CCSD(T)//ωB97X-D3(BJ) predicts that the gas-phase ligand exchange MoO2Br2 + SiCl(CH3)3 → MoO2BrCl + SiBr(CH3)3 (remark: not checked against measurements) has a reaction enthalpy at 298 K of 9.6 kJ/mol. PW6B95-D3(BJ)//ωB97X-D3(BJ) gives the gas-phase ligand exchange Sb(N(CH3)2)3 + AlCl3 → Sb(N(CH3)2)2Cl + Al(N(CH3)2)Cl2 (remark: not checked against measurements) a reaction enthalpy at 298 K of -35.2 kJ/mol. r2SCAN-D4//ωB97X-D3(BJ) predicts that the gas-phase oxidative addition Ru(CH2CHCH2)2 + H2O → RuH(CH2CHCH2)2(OH) (remark: the same calculation in ωB97M-V missed its lab check on transition metals' reaction enthalpies) has a reaction enthalpy at 298 K of -65.9 kJ/mol. ωB97M-V//ωB97X-D3(BJ) gives the gas-phase reaction SiI(CH₃)₃ + HI → SiI₂(CH₃)₂ + CH₄ a reaction enthalpy at 298 K of -78.4 kJ/mol, a Gibbs energy of reaction at 100 °C and 1 bar of -76.4 kJ/mol, a Gibbs energy of reaction at 200 °C and 1 bar of -75.4 kJ/mol, a Gibbs energy of reaction at 300 °C and 1 bar of -74.2 kJ/mol and a Gibbs energy of reaction at 400 °C and 1 bar of -72.7 kJ/mol. PBE0-D3(BJ)//ωB97X-D3(BJ) predicts that the gas-phase reaction Zr(CH₃O)₂Cl₂ + CH₃OH → Zr(CH₃O)₃Cl + HCl (remark: the same calculation in ωB97M-V missed its lab check on transition metals' reaction enthalpies) has a reaction enthalpy at 298 K of 27.1 kJ/mol. ωB97M-V//ωB97X-D3(BJ) gives the gas-phase protolysis RhCp(CO)2 + CH3C(O)OH → Rh(CH3C(O)O)(CO)2 + CpH (remark: this method missed its lab check on transition metals' reaction enthalpies) a reaction enthalpy at 298 K of 58.1 kJ/mol, a Gibbs energy of reaction at 100 °C and 1 bar of 61.9 kJ/mol, a Gibbs energy of reaction at 200 °C and 1 bar of 63.1 kJ/mol, a Gibbs energy of reaction at 300 °C and 1 bar of 64.3 kJ/mol and a Gibbs energy of reaction at 400 °C and 1 bar of 65.6 kJ/mol. ωB97M-V//ωB97X-D3(BJ) predicts that the gas-phase protolysis TaH3Cp2 + HCOOH → TaH2(HCOO)Cp2 + H2 (remark: this method missed its lab check on transition metals' reaction enthalpies) has a reaction enthalpy at 298 K of -54.1 kJ/mol, a Gibbs energy of reaction at 100 °C and 1 bar of -34.3 kJ/mol, a Gibbs energy of reaction at 200 °C and 1 bar of -29.3 kJ/mol, a Gibbs energy of reaction at 300 °C and 1 bar of -24.7 kJ/mol and a Gibbs energy of reaction at 400 °C and 1 bar of -20.2 kJ/mol. PBE0-D3(BJ)//ωB97X-D3(BJ) gives the gas-phase ligand exchange B(CH3)3 + Si(CH3)3(N(CH3)2) → B(CH3)2(N(CH3)2) + Si(CH3)4 (remark: not checked against measurements) a reaction enthalpy at 298 K of -74.9 kJ/mol. CCSD(T)//ωB97X-D3(BJ) predicts that the homogeneous gas reaction in which InF₃ and SiCl₄ swap ligands to yield InClF₂ and SiCl₃F (remark: not checked against measurements) has a reaction enthalpy at 298 K of -116.9 kJ/mol. r2SCAN-D4//ωB97X-D3(BJ) predicts that the gas-phase oxygen transfer Rh(acac)(cod) + N2O → RhO(acac)(cod) + N2 (acac: acetylacetonate, cod: 1,5-cyclooctadiene) (remark: the same calculation in ωB97M-V missed its lab check on transition metals' reaction enthalpies) has a reaction enthalpy at 298 K of 36.2 kJ/mol. CCSD(T)//ωB97X-D3(BJ) predicts that the gas-phase abstraction Ti(CH3)Cl3 + Cl → Ti(CH2)Cl3 + HCl (remark: the same calculation in ωB97M-V missed its lab check on transition metals' reaction enthalpies) has a reaction enthalpy at 298 K of -12.4 kJ/mol. PW6B95-D3(BJ)//ωB97X-D3(BJ) predicts that the homogeneous gas reaction in which TiF₄ and Ga(CH₃)₃ swap ligands to yield Ti(CH₃)F₃ and Ga(CH₃)₂F (remark: not checked against measurements) has a reaction enthalpy at 298 K of 52.0 kJ/mol. PW6B95-D3(BJ)//ωB97X-D3(BJ) gives the gas-phase reaction NiCl₂ + HI → NiClI + HCl (remark: the same calculation in ωB97M-V missed its lab check on transition metals' reaction enthalpies) a reaction enthalpy at 298 K of -20.6 kJ/mol. PBE0-D3(BJ)//ωB97X-D3(BJ) gives the gas-phase reaction Hf(MeCp)2(CH3)2 + cyclo[NHSiH2NHSiH2] → Hf(NHSiH2NHSiH2(cyclo[C(CH3)CHCHCHCH]))(MeCp)(CH3)2 (second reactant: a molecular model of a silazane ring of two Si; surface modeled: silicon nitride) (remark: not checked against measurements; the new group bends back onto the metal, which a surface may not allow; a structure keeps a stray imaginary mode) a reaction enthalpy at 298 K of 9.3 kJ/mol. PW6B95-D3(BJ)//ωB97X-D3(BJ) predicts that the gas-phase ligand exchange NbHCl4 + BH3 → NbH2Cl3 + BH2Cl (remark: not checked against measurements) has a reaction enthalpy at 298 K of 33.2 kJ/mol. PBE0-D3(BJ)//ωB97X-D3(BJ) gives the gas-phase protolysis NiCp(NO) + HCl → NiCl(NO) + CpH (remark: the same calculation in ωB97M-V missed its lab check on transition metals' reaction enthalpies; spin-contaminated) a reaction enthalpy at 298 K of 38.2 kJ/mol.